At the MACE-MPA-0 (machine-learned potential) level, NbMo7 (C2/m) (remark: without LO-TO splitting) shows a highest zone-center phonon of 258 cm⁻¹.

At the LDA level, 3R-CuInO$_2$ shows a lowest optical phonon at the zone centre (negative if imaginary) of 121.1 cm⁻¹.

At the HSE06@PBE level, BaSr2MgSn2O8 (P-3m1) shows a theoretical band gap of 3.81 eV.

According to GGA-PBEsol, Cu2AgSn (Fm-3m) has a volume of 15.3 Å³ per atom.

When unstrained WO3 (P21/c) is measured, the band gap is 2.6 eV. According to GW (G₀W₀@LDA), ReO3-type WO$_3$ (+2% uniaxial strain along [001]) has a theoretical band gap of 1.12 eV.

According to GGA-PBEsol, hexagonal TiHI (P6$_3$/mmc) has a density of states within about 0.2 eV of the Fermi level of 0.959 states/eV per atom, a spin polarisation near the Fermi level of 99.85 % and a largest spin moment on one atom of 1.754 μB.

According to r²SCAN, trigonal MnFe$_2$ (P-3m1) (-4.5% biaxial strain in the (0001) plane) has a density of states within about 0.2 eV of the Fermi level of 1.521 states/eV per atom, a mean Fermi velocity of 3.112 10⁵ m/s, an energy relative to the unstrained cell of 104.9 meV/atom and a mean in-plane stress, positive in tension of -40.14 GPa.

At the HSE06@PBE level, a 2D sheet of GeTe shows a theoretical smallest direct gap of 1.019 eV.

According to GGA-PBEsol, cubic Ca$_3$GeN (Pm-3m) has a density of states within about 0.2 eV of the Fermi level of 0.746 states/eV per atom.

At the GGA-PBEsol level, In4AlP3Sb2 (R3m) shows a density of 4.915 g/cm³, a mean distance to the nearest neighbour of 2.577 Å, a lattice constant a of 4.268 Å, a lattice constant c of 52.86 Å and a mean distance from the Al site to its 4 nearest neighbours of 2.565 Å.

At the GGA-PBE level, a sheet of CdGeI4 shows an ionization energy of 6.19 eV.

At the GGA-PBE level, orthorhombic ordered Sc$_{0.25}$Al$_{0.75}$N (Pmm2) shows a density of 3.260 g/cm³, a mean distance to the nearest neighbour of 1.932 Å, a lattice constant a of 3.190 Å, a lattice constant b of 6.457 Å, a lattice constant c of 4.500 Å and a mean distance from the Sc site to its 4 nearest neighbours of 2.080 Å.

According to PBE0@PBE, a 2D sheet of AuBr (+2% biaxial strain in its plane) has a theoretical band gap of 3.92 eV.

According to LDA, trigonal MoSSe (P-3m1) (+4.5% uniaxial strain along [0001]) has a theoretical smallest direct gap of 1.688 eV.

At the PET-MAD-S 1.6 (machine-learned potential) level, trigonal Ga$_3$NAs$_2$ (P3m1) shows a shear modulus (Hill average) of 41.02 GPa, a Young's modulus (Hill average) of 106.0 GPa, an elastic constant C11 of 131.9 GPa, an elastic constant C12 of 66.56 GPa, an elastic constant C13 of 45.34 GPa and an elastic constant C33 of 188.3 GPa.

According to r²SCAN, Cu2PbSnSe5 (P3m1) (remark: doubtful: it includes the strain energy of another functional's geometry) has a formation energy of -0.23 eV per atom.

At the GGA-PBE level, Lu3ScAg4 (Im-3m) shows a density of states at the Fermi level of 0.595 states/eV per atom.

According to LDA, trigonal ordered InP$_{0.5}$Sb$_{0.5}$ (P3m1) has a density of states within about 0.2 eV of the Fermi level of 0.062 states/eV per atom.

According to LDA+SOC, NiAs-type PtSn (P63/mmc) (+2% uniaxial strain along [11-20]) has a density of states at the Fermi level of 0.363 states/eV per atom, a mean Fermi velocity of 9.645 10⁵ m/s, an energy relative to the unstrained cell of 2.096 meV/atom and a uniaxial stress, positive in tension of 1.713 GPa.

At the GGA-PBEsol level, tetragonal ordered Hf$_{0.5}$Zr$_{0.5}$N (P4/nmm) (+1.2% shear strain between [100] and [001]) shows a density of states within about 0.2 eV of the Fermi level of 0.299 states/eV per atom, an energy relative to the unstrained cell of 0.695 meV/atom and a shear stress of 1.557 GPa.

At the LAK level, Ag2AuSn (F-43m) shows a theoretical band gap of 0.00 eV.

According to GGA-PBE, tetragonal NaPb (P4/mmm) has a density of states within about 0.2 eV of the Fermi level of 0.478 states/eV per atom.

According to PW91, a 2D sheet of PtSe$_2$ (on the lattice of ZrSe2) (remark: without LO-TO splitting) has a highest zone-center phonon of 221 cm⁻¹.

At the GGA-PBEsol level, a 2D sheet of VMoS$_4$ shows a work function of 5.99 eV.

At the SevenNet-l3i5 (machine-learned potential) level, ScBN2 (C2/m) (+1.2% biaxial strain in the (001) plane) shows an energy relative to the unstrained cell of 3.664 meV/atom and a mean in-plane stress, positive in tension of 4.983 GPa.

According to SevenNet-l3i5 (machine-learned potential), monoclinic GeSn$_2$N$_4$ (P2$_1$/m) (remark: without LO-TO splitting) has a highest zone-center phonon of 784 cm⁻¹.

According to GGA-PBEsol, HfTiSi4 (Amm2) (-0.75% uniaxial strain along [100]) has a lattice constant a of 3.576 Å, a lattice constant b of 3.599 Å, a lattice constant c of 13.94 Å, a density of 6.269 g/cm³, a mean distance to the nearest neighbour of 2.519 Å and a shortest distance from Si to its first shell of neighbours of 2.399 Å.

In the lab, PdSi (Pnma) shows a formation enthalpy of -54 kJ/mol, or -0.28 eV/atom. According to GGA-PBE, MnP-type PdSi has a formation energy of -0.53 eV per atom.

According to LDA, orthorhombic PbBiFeTiO$_6$ (Imm2) (-1.5% biaxial strain in the (100) plane) has a largest spin moment on one atom of 4.010 μB.

Measurements on MnSeO4 (α, NiSO4 type, Cmcm) find an ordered moment of 4.76 μB (for Mn, 5 K, neutron diffraction). At the RPBE+U level, MnSeO4 (Cmcm) (spins alternating (001) planes) shows a largest spin moment on one atom of 4.679 μB and an energy relative to the ferromagnetic start of -7.27 meV per Mn atom.

At the SevenNet-0 (machine-learned potential) level, monoclinic ordered NiGe$_{0.125}$Si$_{0.875}$ (Pm) (-1.5% biaxial strain in the (100) plane) shows a volume of 12.3 Å³ per atom.

According to GFN1-xTB (tight binding), orthorhombic AlB$_6$N$_7$ (Fmm2) has an electron effective mass of 0.88 electron masses.